Crystal & Symmetry & Method & Result \\
\hline
Na$_6$Pb$_3$P$_4$S$_{16}$ & R3m & r2SCAN with spin–orbit coupling & valence spin splitting 0.00 meV; conduction spin splitting 83 meV; conduction spin splitting coefficient α 0.52 eV Å \\
Ba$_2$La$_2$MgTi$_3$O$_{12}$ & P$\bar{3}$ & r2SCAN with spin–orbit coupling & valence spin splitting 0.00 meV; valence spin splitting coefficient α 0.00 eV Å; conduction spin splitting 0.00 meV; conduction spin splitting coefficient α 0.00 eV Å \\